First-principles data

Calculations on BeNi (Pm3̄m, cubic) (-1.6% (001) biaxial strain) with PBEsol yield a frequency of the lowest Γ-point optical mode (negative values denote imaginary frequencies) of 499.9 cm-1.

With PBEsol, we obtain for La2Sc2GeSi (I4mm) a cell length a of 4.294 Å, a c-axis lattice parameter of 15.98 Å, a theoretical density of 5.279 g/cc and a ⟨dNN⟩ of 2.964 Å.

With r2SCAN, we obtain for BaPbZr2O6 (Pmm2) (+3% biaxial strain in the (100) plane) (remark: doubtful) a mh* (harmonic average over directions) of 1.647 m0.

With MACE-MPA-0 (machine-learned potential), we obtain for ordered Mg₀.₅Zn₀.₅ (R3̄m, rhombohedral) (at p = 5 GPa) a volume of 17.2 Å3/atom.

Calculations on Pt₃NiAl₄ (R3, rhombohedral) (+1% biaxial strain in (0001), no Poisson relaxation) with PET-OMAD-S (machine-learned potential) yield a frequency of the lowest Γ-point optical mode (negative values denote imaginary frequencies) of 88.23 cm-1.

Experiment gives AlAs (zincblende, F-43m) a bulk modulus of 74 GPa. With PET-OMAD-S+D3(BJ) (machine-learned potential), we obtain for wurtzite AlAs (P6₃mc, hexagonal) a K0 of 70 GPa.

Calculations on ordered Mg₀.₅Cd₀.₂₅Zn₀.₂₅Se (P4/mmm, tetragonal) (-1.5% (110) biaxial strain) with r2SCAN yield an E(ε) − E(0) of 4.198 meV atom⁻¹ and a mean in-plane normal stress in the tension-positive convention of -2.198 GPa.

With HSE06@PBE, we obtain for ordered Ga₀.₅Al₀.₅Sb (R3m, rhombohedral) a theoretical direct gap Eg,dir of 1.090 eV.

Calculations on TaWMo2S8 (P3m1) with r2SCAN yield a theoretical band gap Eg of 0.00 eV.

With SevenNet-0 (machine-learned potential), we obtain for Ba₂ZrSnO₆ (Fm3̄m, cubic) a formation energy from the elements of -2.78 eV/atom.

Calculations on Lu₂Mn₃Sb₃O₁₄ (C2/m, monoclinic) with PBE+U yield a maximum local spin moment of 4.670 μ_B.

In experiments on unstrained MgO (Fm-3m), the refractive index is 1.74 (mean index). In experiments on unstrained MgO (rocksalt, Fm-3m), the electronic permittivity is 2.94. Calculations on MgO (under uniaxial strain of +1% in the [111] direction) with PBEsol yield a frequency of the lowest Γ-point optical mode (negative values denote imaginary frequencies) of 385.9 cm-1, an average ε∞ of 3.174, an orientationally averaged refractive index in the long-wavelength limit of 1.782 and a birefringence Δn (ne − no) of 0.005.